Relaxed structures from a DFT study of interstitial N at the C core of the basal 30° Shockley partial in SiC (P63mc)

They can include metastable forms and reference structures, such as a clean host or a free molecule. Learned potentials proposed many of the starting structures, and made any amorphous part.

The defect in the dipole's cell (C448NSi448, charge +2, net moment 1 μB), relaxed in r2SCAN:
897
Lattice="19.1785 -20.1684 -0.681 18.2296 20.1684 0.7312 0 0 12.3107" pbc="T T T"
Si 20.82 -2.201 0.129
C 15.381 -0.333 0.07
Si 11.949 0.346 0.097
C 17.268 -17.958 0.192
Si 20.828 -17.332 0.196
C 20.886 -15.443 0.249
C 20.896 -5.354 0.239
Si 19.108 -4.731 0.226
C 19.051 -2.835 0.153
C 24.431 -2.801 0.183
Si 15.495 -2.225 0.186
Si 26.208 -2.138 0.195
C 10.204 -0.564 0.18
C 15.551 -15.435 0.285
Si 19.109 -14.809 0.26
C 19.14 -12.914 0.29
C 24.499 -12.925 0.314
Si 15.584 -12.291 0.323
Si 20.923 -12.289 0.291
C 15.592 -10.404 0.323
C 20.931 -10.399 0.301
Si 17.369 -9.775 0.301
Si 22.712 -9.762 0.323
C 17.361 -7.88 0.282
C 22.705 -7.862 0.316
Si 15.584 -7.266 0.297
Si 20.919 -7.245 0.282
C 15.561 -5.376 0.268
Si 13.785 -4.765 0.31
Si 24.473 -4.697 0.276
C 13.734 -2.862 0.266
C 13.805 -12.904 0.363
C 10.256 -10.39 0.426
C 26.287 -10.404 0.384
Si 12.036 -9.779 0.374
C 12.032 -7.891 0.355
Si 10.253 -7.293 0.417
Si 26.284 -7.211 0.391
C 10.249 -5.404 0.425
C 26.279 -5.3 0.357
Si 10.233 -2.436 0.435
Si 28.069 -9.766 0.451
C 28.065 -7.857 0.477
Si 8.465 -4.808 0.507
Si 29.893 -4.699 0.543
C 31.671 -5.351 0.597
C 8.465 -2.917 0.559
C 29.938 -2.802 0.603
C 3.219 -2.845 0.667
Si 4.991 -2.226 0.656
Si 31.751 -2.192 0.69
C 5.083 -0.329 0.749
Si 8.57 0.298 0.742
C 31.878 -0.298 0.837
Si 3.32 0.313 0.776
Si 35.416 0.32 0.838
Si 30.14 0.343 0.91
C 3.424 2.201 0.875
Si 7.027 2.808 0.946
C 8.835 2.13 1.004
C 30.201 2.242 1.025
Si 33.736 2.844 0.961
C 7.085 4.691 0.998
Si 5.294 5.345 0.966
Si 7.108 7.864 1.041
Si 28.479 2.97 1.141
Si 10.698 5.305 1.128
Si 32.015 5.372 1.069
C 10.688 7.212 1.124
C 28.489 4.827 1.162
Si 26.709 5.419 1.24
C 26.707 7.298 1.231
Si 12.472 7.858 1.206
Si 28.487 7.901 1.172
C 12.463 9.753 1.216
Si 24.924 10.395 1.227
C 24.927 12.281 1.223
Si 12.471 12.924 1.248
C 24.997 2.252 1.314
C 12.5 4.697 1.263
C 23.181 4.752 1.321
Si 16.081 5.353 1.327
Si 21.405 5.372 1.341
C 16.051 7.246 1.283
C 21.383 7.264 1.308
Si 17.829 7.877 1.303
Si 23.153 7.894 1.284
C 17.817 9.765 1.292
C 23.148 9.776 1.266
Si 14.248 10.391 1.262
Si 19.595 10.398 1.292
C 14.252 12.29 1.282
C 19.602 12.292 1.3
Si 17.824 12.914 1.309
Si 23.154 12.904 1.27
C 17.85 14.804 1.34
C 23.172 14.792 1.302
Si 16.077 15.438 1.339
Si 21.403 15.428 1.339
Si 25.073 0.352 1.435
C 14.342 2.189 1.422
C 19.705 2.214 1.425
Si 12.539 2.818 1.378
Si 17.922 2.838 1.424
Si 23.224 2.864 1.37
C 17.865 4.725 1.356
C 16.13 17.333 1.401
Si 17.917 17.963 1.418
C 23.341 -0.298 1.523
Si 19.809 0.32 1.529
C 18.001 19.858 1.497
C 18.054 -0.323 1.565
Si 14.483 0.3 1.601
C 19.929 -17.96 1.721
Si 18.162 -17.329 1.739
C 16.392 -2.848 1.724
C 21.729 -2.824 1.691
Si 18.154 -2.213 1.68
Si 23.502 -2.182 1.686
C 12.69 -0.369 1.699
C 18.214 -15.44 1.793
Si 16.443 -14.807 1.823
Si 21.785 -14.812 1.798
C 21.816 -12.916 1.828
Si 18.25 -12.291 1.833
C 18.259 -10.403 1.838
Si 20.038 -9.769 1.837
C 14.697 -7.886 1.845
C 20.03 -7.873 1.823
Si 18.249 -7.256 1.814
C 18.225 -5.366 1.777
C 23.581 -5.335 1.817
Si 16.446 -4.745 1.789
Si 21.783 -4.719 1.772
C 27.205 -2.722 1.815
Si 12.844 -2.258 1.811
C 16.47 -12.914 1.853
Si 12.923 -12.279 1.913
Si 23.602 -12.291 1.851
C 12.927 -10.399 1.905
C 23.608 -10.396 1.868
Si 14.704 -9.778 1.866
Si 25.392 -9.758 1.913
C 25.387 -7.849 1.919
Si 12.92 -7.282 1.883
Si 23.597 -7.23 1.86
C 12.903 -5.392 1.867
Si 27.19 -4.654 1.903
Si 9.363 -9.78 1.974
C 9.361 -7.898 1.961
Si 7.585 -7.288 2.026
Si 28.964 -7.223 2.034
Si 11.127 -4.799 1.965
C 11.091 -2.883 1.99
C 7.591 -5.407 2.053
C 28.974 -5.319 2.051
Si 5.827 -4.759 2.111
Si 7.636 -2.268 2.146
Si 29.05 -2.16 2.143
Si 32.579 -4.722 2.16
C 5.863 -2.861 2.173
C 32.63 -2.826 2.228
Si 2.341 -2.21 2.218
Si 34.428 -2.202 2.267
C 7.765 -0.369 2.257
C 2.42 -0.315 2.294
Si 0.661 0.318 2.316
Si 5.981 0.296 2.304
Si 27.634 0.549 2.347
C 34.519 -0.307 2.366
Si 32.759 0.329 2.402
Si 4.329 2.827 2.434
C 29.273 -0.294 2.454
C 6.114 2.179 2.45
C 32.843 2.219 2.496
C 4.389 4.715 2.489
Si 9.782 2.742 2.637
Si 31.09 2.86 2.566
C 9.79 4.648 2.629
C 31.124 4.75 2.614
Si 7.996 5.317 2.563
C 8.006 7.222 2.585
C 27.618 2.368 2.704
Si 29.369 5.416 2.694
C 29.375 7.295 2.703
Si 9.79 7.854 2.654
C 9.786 9.755 2.679
Si 11.568 10.395 2.746
Si 25.851 2.917 2.823
C 25.826 4.791 2.797
Si 13.402 5.342 2.804
Si 24.054 5.395 2.844
C 13.376 7.235 2.762
C 18.72 7.255 2.849
C 24.042 7.281 2.82
Si 15.156 7.871 2.81
Si 20.493 7.883 2.845
Si 25.816 7.9 2.777
C 15.143 9.76 2.806
C 20.484 9.77 2.829
C 25.814 9.777 2.758
Si 16.925 10.395 2.829
Si 22.26 10.399 2.81
C 11.568 12.3 2.772
C 16.93 12.291 2.843
C 22.266 12.29 2.812
Si 15.15 12.916 2.831
Si 20.491 12.912 2.84
C 11.607 2.136 2.895
C 22.355 2.229 2.928
Si 20.579 2.847 2.949
C 15.192 4.715 2.866
C 20.526 4.735 2.891
Si 18.748 5.362 2.888
C 15.176 14.807 2.863
C 20.514 14.8 2.871
Si 18.744 15.434 2.889
C 18.793 17.329 2.947
C 26.053 -0.248 2.988
Si 22.447 0.334 3.043
C 17.04 2.205 2.973
Si 15.249 2.83 2.951
C 15.413 -0.338 3.126
C 20.698 -0.313 3.087
Si 17.162 0.311 3.084
C 19.05 -2.836 3.233
Si 20.818 -2.2 3.209
C 17.268 -17.958 3.269
Si 20.827 -17.331 3.273
C 20.885 -15.442 3.327
Si 19.108 -14.809 3.337
C 15.568 -5.381 3.343
C 20.896 -5.355 3.318
Si 19.108 -4.732 3.304
C 13.753 -2.875 3.33
C 24.447 -2.788 3.259
Si 15.504 -2.229 3.254
Si 26.236 -2.118 3.279
Si 11.79 0.258 3.288
C 15.551 -15.435 3.362
C 13.805 -12.905 3.441
C 19.139 -12.914 3.368
C 24.498 -12.923 3.392
Si 15.584 -12.292 3.4
Si 20.922 -12.289 3.368
C 15.593 -10.406 3.399
C 20.931 -10.399 3.379
Si 17.37 -9.776 3.378
Si 22.712 -9.763 3.401
C 12.033 -7.898 3.432
C 17.364 -7.882 3.359
C 22.705 -7.863 3.394
Si 15.587 -7.269 3.374
Si 20.919 -7.246 3.36
C 26.281 -5.3 3.433
Si 13.793 -4.771 3.384
Si 24.479 -4.69 3.354
C 10.255 -10.391 3.505
C 26.287 -10.404 3.462
Si 12.036 -9.782 3.451
Si 28.069 -9.766 3.528
Si 10.251 -7.303 3.489
Si 26.284 -7.211 3.468
C 10.244 -5.43 3.499
C 28.066 -7.856 3.554
Si 8.473 -4.803 3.59
Si 29.892 -4.7 3.626
Si 10.226 -2.331 3.609
C 31.671 -5.351 3.675
C 8.472 -2.923 3.655
C 3.212 -2.847 3.742
C 29.934 -2.804 3.693
Si 4.983 -2.225 3.729
Si 31.746 -2.188 3.775
C 5.062 -0.328 3.809
Si 3.31 0.314 3.843
C 31.859 -0.294 3.933
Si 8.582 0.267 3.868
Si 35.418 0.321 3.916
Si 30.1 0.351 4.005
C 3.421 2.202 3.951
Si 7.026 2.81 4.028
Si 33.736 2.845 4.038
Si 5.293 5.348 4.044
C 10.213 -0.511 4.146
C 8.807 2.139 4.092
C 30.203 2.24 4.109
C 7.079 4.696 4.077
Si 32.016 5.372 4.146
Si 7.107 7.864 4.119
Si 28.473 2.926 4.228
C 28.485 4.802 4.244
Si 10.701 5.306 4.199
C 10.69 7.213 4.201
Si 28.486 7.902 4.25
C 12.504 4.69 4.329
Si 26.711 5.413 4.318
C 26.708 7.294 4.309
Si 12.473 7.859 4.284
C 12.464 9.754 4.294
C 23.147 9.775 4.343
Si 14.248 10.392 4.339
Si 24.924 10.394 4.305
C 24.926 12.279 4.302
Si 12.47 12.924 4.326
Si 23.153 12.903 4.347
C 24.997 2.261 4.388
Si 12.545 2.804 4.423
Si 23.224 2.865 4.445
C 17.865 4.725 4.435
C 23.181 4.753 4.398
Si 16.081 5.352 4.404
Si 21.405 5.372 4.418
C 16.051 7.246 4.361
C 21.382 7.264 4.386
Si 17.829 7.877 4.381
Si 23.153 7.894 4.361
C 17.817 9.765 4.37
Si 19.595 10.398 4.37
C 14.252 12.291 4.36
C 19.602 12.291 4.378
Si 17.825 12.914 4.387
C 17.851 14.804 4.418
C 23.169 14.789 4.378
Si 16.078 15.437 4.417
Si 21.402 15.427 4.415
Si 25.113 0.369 4.496
C 14.359 2.19 4.49
C 19.705 2.214 4.504
Si 17.922 2.837 4.502
C 16.131 17.332 4.478
Si 17.917 17.963 4.496
C 18.047 -0.322 4.648
C 23.361 -0.29 4.584
Si 14.546 0.299 4.65
Si 19.804 0.32 4.61
C 18.001 19.858 4.575
C 12.853 -0.372 4.726
C 19.929 -17.961 4.799
Si 18.161 -17.33 4.817
Si 21.785 -4.717 4.849
C 16.39 -2.847 4.804
C 21.733 -2.821 4.766
Si 18.152 -2.212 4.759
Si 23.507 -2.174 4.759
C 18.213 -15.44 4.871
Si 16.443 -14.807 4.902
Si 21.783 -14.809 4.876
C 16.469 -12.913 4.932
C 21.816 -12.914 4.906
Si 18.25 -12.291 4.912
Si 23.602 -12.291 4.929
C 18.259 -10.403 4.916
C 23.609 -10.397 4.947
Si 14.708 -9.783 4.943
Si 20.038 -9.769 4.915
C 14.706 -7.897 4.922
C 20.03 -7.873 4.901
Si 18.249 -7.257 4.892
Si 23.597 -7.23 4.936
C 12.93 -5.425 4.941
C 18.225 -5.366 4.855
C 23.582 -5.336 4.892
Si 16.445 -4.744 4.866
C 27.196 -2.732 4.896
Si 12.88 -2.27 4.871
Si 12.923 -12.279 4.99
C 12.928 -10.399 4.983
Si 25.392 -9.758 4.991
C 9.361 -7.897 5.042
C 25.387 -7.848 4.997
Si 12.933 -7.297 4.959
Si 11.158 -4.851 5.018
Si 27.187 -4.658 4.981
C 11.171 -3.017 5.022
Si 9.363 -9.78 5.053
Si 7.584 -7.287 5.103
Si 28.963 -7.224 5.112
C 7.587 -5.409 5.129
C 28.972 -5.322 5.129
Si 5.821 -4.762 5.186
Si 32.58 -4.724 5.237
C 5.839 -2.872 5.248
Si 7.592 -2.257 5.205
Si 29.021 -2.148 5.222
C 32.635 -2.829 5.303
Si 2.343 -2.211 5.297
Si 34.43 -2.202 5.344
C 7.606 -0.361 5.312
C 2.428 -0.315 5.375
C 34.526 -0.307 5.441
Si 0.664 0.318 5.396
Si 5.916 0.305 5.375
C 29.16 -0.263 5.515
Si 32.771 0.33 5.471
C 6.096 2.187 5.528
Si 4.323 2.835 5.511
C 32.847 2.22 5.573
Si 31.094 2.862 5.64
C 4.385 4.72 5.566
Si 7.999 5.316 5.636
Si 9.799 2.749 5.685
C 9.796 4.653 5.703
C 31.125 4.751 5.691
C 8.007 7.222 5.663
Si 9.791 7.854 5.731
C 27.59 2.372 5.777
Si 29.37 5.418 5.763
C 13.373 7.229 5.839
C 29.376 7.296 5.777
C 9.786 9.755 5.757
C 25.814 9.777 5.836
Si 11.568 10.395 5.823
C 11.568 12.299 5.85
C 10.247 -0.518 5.901
C 11.639 2.154 5.949
Si 25.836 2.927 5.898
C 15.191 4.713 5.946
C 25.82 4.797 5.876
Si 13.398 5.332 5.878
Si 24.05 5.399 5.921
C 18.72 7.255 5.927
C 24.04 7.283 5.898
Si 15.155 7.868 5.888
Si 20.494 7.883 5.923
Si 25.816 7.9 5.854
C 15.142 9.758 5.884
C 20.484 9.77 5.907
Si 16.925 10.394 5.906
Si 22.26 10.399 5.887
C 16.93 12.29 5.92
C 22.266 12.29 5.89
Si 15.151 12.915 5.909
Si 20.491 12.912 5.918
C 15.177 14.806 5.94
C 20.514 14.8 5.95
C 25.946 -0.285 6.045
C 22.359 2.229 6.006
Si 15.246 2.828 6.022
Si 20.581 2.847 6.027
C 20.528 4.735 5.969
Si 18.749 5.362 5.966
Si 18.744 15.434 5.967
C 18.793 17.33 6.026
Si 22.459 0.335 6.112
Si 27.589 0.553 6.14
C 17.038 2.205 6.053
C 15.409 -0.335 6.222
C 20.707 -0.312 6.163
Si 11.876 0.271 6.161
Si 17.16 0.312 6.176
C 17.267 -17.958 6.348
C 19.052 -2.835 6.31
C 24.43 -2.801 6.338
Si 15.505 -2.225 6.338
Si 20.821 -2.2 6.286
Si 20.826 -17.331 6.352
C 15.551 -15.435 6.441
C 20.885 -15.443 6.405
Si 19.109 -14.809 6.415
C 19.14 -12.914 6.446
Si 20.923 -12.289 6.446
C 17.363 -7.881 6.438
Si 20.919 -7.245 6.438
C 15.567 -5.379 6.423
C 20.897 -5.354 6.395
Si 19.109 -4.731 6.382
Si 24.473 -4.697 6.432
C 13.752 -2.871 6.417
Si 26.208 -2.138 6.351
C 13.804 -12.904 6.519
C 24.5 -12.927 6.469
Si 15.584 -12.291 6.48
C 15.592 -10.405 6.479
C 20.931 -10.399 6.457
C 26.287 -10.404 6.539
Si 12.036 -9.781 6.53
Si 17.37 -9.776 6.456
Si 22.713 -9.762 6.478
C 12.033 -7.895 6.51
C 22.705 -7.862 6.472
Si 15.587 -7.268 6.451
Si 26.284 -7.211 6.547
C 26.279 -5.3 6.513
Si 13.792 -4.769 6.458
Si 10.247 -2.326 6.478
C 10.256 -10.392 6.583
Si 28.069 -9.766 6.606
C 28.065 -7.857 6.632
Si 10.252 -7.299 6.57
C 10.247 -5.421 6.573
Si 8.476 -4.795 6.651
Si 29.893 -4.699 6.698
C 8.487 -2.909 6.694
Si 8.666 0.253 6.74
C 31.671 -5.351 6.752
C 3.214 -2.847 6.824
C 29.938 -2.802 6.758
Si 4.984 -2.227 6.806
Si 31.751 -2.192 6.845
C 5.062 -0.331 6.905
Si 3.309 0.313 6.934
C 31.879 -0.298 6.992
Si 35.416 0.32 6.995
C 3.42 2.202 7.03
Si 30.14 0.343 7.065
C 8.847 2.112 7.143
Si 7.041 2.793 7.09
Si 33.736 2.844 7.117
Si 5.297 5.341 7.119
C 30.201 2.242 7.18
C 7.089 4.683 7.152
Si 32.015 5.372 7.225
Si 7.109 7.863 7.195
Si 28.479 2.97 7.297
C 28.489 4.827 7.318
Si 10.7 5.304 7.275
C 10.689 7.211 7.28
Si 28.486 7.9 7.328
C 12.498 4.685 7.412
Si 26.709 5.418 7.395
C 16.051 7.245 7.438
C 26.707 7.297 7.387
Si 12.473 7.857 7.361
Si 23.153 7.894 7.439
C 12.463 9.753 7.371
C 17.816 9.765 7.448
C 23.148 9.776 7.421
Si 14.248 10.391 7.417
Si 19.595 10.398 7.448
Si 24.924 10.394 7.383
C 14.252 12.29 7.437
C 24.926 12.279 7.38
Si 12.471 12.924 7.403
Si 23.153 12.903 7.426
C 24.997 2.252 7.47
Si 12.538 2.799 7.488
Si 23.224 2.864 7.526
C 17.865 4.725 7.512
C 23.181 4.752 7.476
Si 16.081 5.353 7.481
Si 21.405 5.372 7.497
C 21.383 7.264 7.464
Si 17.829 7.877 7.459
C 19.601 12.291 7.456
Si 17.824 12.914 7.464
C 17.85 14.804 7.496
C 23.17 14.789 7.458
Si 16.077 15.437 7.495
Si 21.402 15.427 7.494
Si 25.074 0.352 7.591
C 14.346 2.189 7.569
C 19.705 2.215 7.581
Si 17.922 2.838 7.579
C 16.13 17.333 7.557
Si 17.916 17.963 7.575
C 18.057 -0.323 7.726
C 23.341 -0.298 7.679
Si 14.493 0.303 7.723
Si 19.81 0.32 7.687
C 17.999 19.858 7.654
C 21.729 -2.823 7.848
Si 18.155 -2.212 7.837
Si 23.502 -2.182 7.842
C 12.705 -0.364 7.783
C 19.929 -17.96 7.877
Si 18.161 -17.329 7.895
C 18.214 -15.44 7.949
C 18.226 -5.366 7.933
Si 16.446 -4.744 7.944
Si 21.783 -4.719 7.928
C 16.393 -2.847 7.883
Si 12.854 -2.253 7.94
Si 16.443 -14.807 7.979
Si 21.786 -14.813 7.953
C 16.47 -12.913 8.01
C 21.818 -12.917 7.983
Si 18.25 -12.291 7.989
Si 23.604 -12.292 8.005
C 18.259 -10.403 7.994
C 23.609 -10.398 8.024
Si 14.703 -9.777 8.021
Si 20.038 -9.769 7.993
C 14.696 -7.883 8
C 20.03 -7.873 7.978
Si 12.918 -7.278 8.035
Si 18.249 -7.256 7.97
Si 23.597 -7.23 8.015
C 12.902 -5.385 8.017
C 23.581 -5.335 7.973
C 27.205 -2.722 7.97
Si 12.923 -12.279 8.069
C 12.927 -10.398 8.061
Si 9.363 -9.779 8.13
Si 25.392 -9.759 8.069
C 9.361 -7.896 8.119
C 25.387 -7.849 8.075
Si 11.126 -4.79 8.082
Si 27.19 -4.654 8.058
C 11.088 -2.853 8.077
Si 7.586 -7.284 8.178
Si 28.964 -7.223 8.189
C 7.594 -5.399 8.202
C 28.974 -5.319 8.206
Si 5.828 -4.758 8.261
Si 32.578 -4.722 8.315
C 5.869 -2.86 8.32
Si 7.643 -2.272 8.26
Si 29.05 -2.16 8.299
C 7.801 -0.375 8.338
C 32.63 -2.826 8.383
Si 2.341 -2.211 8.375
Si 34.427 -2.202 8.423
Si 5.988 0.291 8.426
C 2.42 -0.315 8.455
C 34.519 -0.307 8.522
Si 0.661 0.318 8.475
Si 27.634 0.549 8.502
C 29.273 -0.294 8.61
Si 32.759 0.329 8.558
C 6.121 2.172 8.599
Si 4.331 2.824 8.585
C 4.393 4.712 8.643
C 32.843 2.219 8.651
Si 31.09 2.86 8.721
Si 7.998 5.314 8.711
C 8.007 7.219 8.74
Si 9.78 2.74 8.751
C 9.794 4.642 8.78
C 31.124 4.75 8.769
Si 29.369 5.416 8.849
Si 9.791 7.853 8.808
C 9.786 9.754 8.835
C 27.618 2.368 8.86
C 13.374 7.23 8.916
C 29.375 7.296 8.859
Si 25.817 7.9 8.932
C 25.814 9.777 8.914
Si 11.568 10.394 8.901
C 11.568 12.299 8.927
C 11.611 2.133 9.04
Si 25.851 2.917 8.979
C 15.19 4.713 9.021
C 20.526 4.735 9.047
C 25.826 4.791 8.952
Si 13.399 5.335 8.953
Si 18.747 5.362 9.044
Si 24.054 5.396 8.999
C 18.72 7.254 9.005
C 24.042 7.282 8.976
Si 15.155 7.868 8.965
Si 20.493 7.883 9.001
C 15.142 9.758 8.962
C 20.484 9.77 8.985
Si 16.924 10.394 8.984
Si 22.26 10.399 8.965
C 16.93 12.29 8.998
C 22.265 12.29 8.968
Si 15.15 12.915 8.986
Si 20.491 12.912 8.996
C 15.176 14.807 9.018
C 20.514 14.8 9.028
Si 18.744 15.434 9.045
C 26.053 -0.248 9.144
C 17.035 2.205 9.128
C 22.355 2.229 9.084
Si 15.246 2.829 9.1
Si 20.578 2.848 9.106
C 18.793 17.329 9.103
C 20.698 -0.313 9.245
Si 17.155 0.311 9.241
Si 22.447 0.334 9.199
C 15.395 -0.336 9.279
Si 11.915 0.304 9.295
C 17.268 -17.958 9.425
Si 20.829 -17.333 9.428
C 19.049 -2.835 9.391
C 24.447 -2.788 9.415
Si 15.499 -2.227 9.408
Si 20.817 -2.2 9.366
Si 26.236 -2.118 9.434
C 15.551 -15.435 9.518
C 20.887 -15.444 9.482
Si 19.11 -14.81 9.492
C 19.14 -12.915 9.523
C 24.5 -12.926 9.547
Si 20.923 -12.29 9.524
C 20.931 -10.399 9.535
Si 17.369 -9.775 9.533
C 17.361 -7.88 9.514
C 22.705 -7.863 9.549
Si 15.584 -7.266 9.529
Si 20.918 -7.246 9.516
C 15.562 -5.376 9.498
C 20.895 -5.355 9.474
Si 13.787 -4.764 9.535
Si 19.107 -4.731 9.46
Si 24.479 -4.69 9.509
C 13.737 -2.863 9.483
C 13.805 -12.904 9.597
Si 15.584 -12.291 9.556
C 15.592 -10.404 9.555
C 26.287 -10.405 9.617
Si 12.036 -9.778 9.606
Si 22.712 -9.763 9.556
C 12.032 -7.89 9.587
Si 10.253 -7.292 9.641
Si 26.284 -7.211 9.623
C 10.249 -5.403 9.646
C 26.281 -5.3 9.589
C 10.256 -10.388 9.661
Si 28.069 -9.766 9.683
C 28.066 -7.857 9.709
Si 8.468 -4.804 9.739
Si 10.235 -2.436 9.672
C 31.671 -5.352 9.83
Si 29.892 -4.7 9.781
C 8.475 -2.902 9.796
C 29.934 -2.804 9.848
C 3.22 -2.845 9.896
Si 4.993 -2.226 9.878
Si 31.746 -2.188 9.93
N 10.263 -0.547 9.904
Si 8.499 0.309 9.93
C 5.09 -0.329 9.956
Si 3.322 0.312 9.996
C 31.858 -0.294 10.088
Si 35.418 0.32 10.072
C 3.427 2.2 10.106
Si 30.1 0.351 10.16
C 8.828 2.124 10.222
Si 7.019 2.811 10.174
Si 33.736 2.845 10.194
C 7.086 4.691 10.23
Si 5.294 5.345 10.198
C 30.203 2.24 10.264
Si 32.016 5.373 10.302
Si 7.109 7.863 10.273
Si 28.473 2.926 10.383
C 28.485 4.803 10.399
Si 10.698 5.302 10.353
C 10.688 7.209 10.356
Si 12.472 7.856 10.438
Si 28.486 7.904 10.405
C 12.463 9.752 10.449
C 24.997 2.261 10.544
C 12.5 4.688 10.484
Si 26.711 5.413 10.473
C 16.051 7.244 10.516
C 21.383 7.265 10.541
C 26.708 7.295 10.464
Si 17.828 7.877 10.537
Si 23.153 7.895 10.516
C 17.816 9.764 10.525
C 23.148 9.776 10.499
Si 14.248 10.391 10.494
Si 19.595 10.397 10.526
Si 24.924 10.396 10.46
C 14.251 12.29 10.515
C 19.601 12.291 10.534
C 24.927 12.282 10.456
Si 12.47 12.924 10.481
Si 17.824 12.914 10.542
Si 23.154 12.904 10.502
C 23.172 14.792 10.532
C 14.351 2.19 10.646
Si 12.546 2.813 10.585
Si 23.224 2.865 10.6
C 17.863 4.724 10.59
C 23.181 4.753 10.553
Si 16.079 5.351 10.559
Si 21.405 5.373 10.573
C 17.851 14.804 10.574
Si 16.078 15.437 10.572
Si 21.404 15.428 10.57
C 16.131 17.332 10.634
C 23.362 -0.29 10.74
Si 25.113 0.369 10.651
C 19.702 2.214 10.66
Si 17.919 2.837 10.658
Si 17.917 17.963 10.652
C 18.001 19.858 10.732
C 18.039 -0.322 10.805
Si 14.532 0.303 10.806
Si 19.8 0.319 10.766
C 21.733 -2.821 10.922
Si 18.148 -2.212 10.915
Si 23.507 -2.175 10.915
C 12.786 -0.355 10.865
C 19.932 -17.961 10.954
Si 18.163 -17.33 10.972
C 18.214 -15.441 11.026
Si 21.784 -14.811 11.031
Si 18.247 -7.255 11.047
C 18.221 -5.365 11.011
C 23.582 -5.336 11.047
Si 16.44 -4.742 11.023
Si 21.785 -4.717 11.005
C 16.381 -2.844 10.961
Si 12.872 -2.266 11.029
Si 16.443 -14.807 11.057
C 16.47 -12.913 11.087
C 21.817 -12.915 11.061
Si 12.923 -12.277 11.145
Si 18.25 -12.291 11.067
Si 23.603 -12.292 11.084
C 12.927 -10.396 11.138
C 18.258 -10.402 11.071
C 23.609 -10.397 11.101
Si 14.706 -9.779 11.098
Si 20.038 -9.769 11.07
Si 25.392 -9.758 11.146
C 14.701 -7.89 11.078
C 20.029 -7.873 11.056
Si 12.927 -7.288 11.115
Si 23.597 -7.23 11.091
C 12.918 -5.405 11.097
Si 27.187 -4.658 11.136
C 27.196 -2.732 11.051
Si 9.364 -9.775 11.208
C 9.364 -7.887 11.195
C 25.387 -7.848 11.152
Si 11.149 -4.832 11.175
C 11.133 -2.954 11.179
C 10.319 -0.175 11.204
Si 7.584 -7.287 11.256
Si 28.963 -7.225 11.267
C 7.589 -5.403 11.282
C 28.972 -5.323 11.285
Si 5.822 -4.761 11.341
Si 32.58 -4.724 11.392
C 5.851 -2.866 11.401
Si 7.606 -2.261 11.366
Si 29.021 -2.148 11.378
C 32.635 -2.829 11.459
Si 2.348 -2.211 11.451
Si 34.43 -2.202 11.499
C 7.68 -0.353 11.469
C 2.437 -0.315 11.528
Si 5.938 0.302 11.526
C 34.526 -0.307 11.597
Si 0.669 0.317 11.55
Si 32.771 0.33 11.626
C 29.16 -0.263 11.67
C 6.107 2.184 11.681
C 32.847 2.22 11.728
Si 4.325 2.832 11.666
C 4.388 4.718 11.721
Si 31.094 2.862 11.795
C 31.125 4.751 11.846
Si 7.998 5.316 11.794
C 8.007 7.22 11.818
C 27.59 2.372 11.933
Si 9.795 2.747 11.855
C 9.794 4.647 11.86
Si 29.37 5.419 11.918
C 29.376 7.297 11.932
Si 9.791 7.853 11.886
C 9.786 9.754 11.912
C 25.821 4.798 12.032
Si 13.397 5.334 12.037
C 13.373 7.23 11.994
Si 15.155 7.868 12.043
Si 25.817 7.902 12.009
C 15.142 9.758 12.039
C 25.815 9.78 11.991
Si 11.568 10.394 11.978
Si 22.26 10.4 12.043
C 11.568 12.299 12.005
C 22.266 12.291 12.045
C 11.645 2.18 12.134
Si 25.837 2.927 12.054
C 15.188 4.712 12.102
C 20.527 4.735 12.124
Si 18.748 5.362 12.12
Si 24.051 5.399 12.076
C 18.72 7.254 12.082
C 24.041 7.285 12.053
Si 20.494 7.884 12.078
C 20.485 9.77 12.063
Si 16.924 10.394 12.062
C 16.93 12.29 12.076
Si 15.15 12.915 12.064
Si 20.492 12.913 12.073
C 15.177 14.806 12.096
C 20.516 14.802 12.105
Si 18.745 15.435 12.122
C 25.946 -0.286 12.2
C 17.032 2.204 12.209
C 22.358 2.229 12.16
Si 15.242 2.828 12.185
Si 20.58 2.847 12.182
C 18.797 17.33 12.18
C 20.706 -0.313 12.316
Si 17.147 0.312 12.331
Si 22.459 0.335 12.266
Si 27.589 0.553 12.296
